r2SCAN meta-GGA gives tetragonal Ni12CrHf3 (space group P4/mmm, tetragonal) a DOS at E_F of 0.49 per eV per atom.
r2SCAN meta-GGA predicts that cubic AlCu3Te4 (space group P-43m, cubic) has a DOS at E_F of 0.65 per eV per atom.
r2SCAN meta-GGA gives orthorhombic Al5Ni3La2 (space group Ibam, orthorhombic) a DOS at E_F of 0.38 per eV per atom.
r2SCAN meta-GGA gives Ti3AgC (space group Cmcm) a DOS at E_F of 0.78 per eV per atom.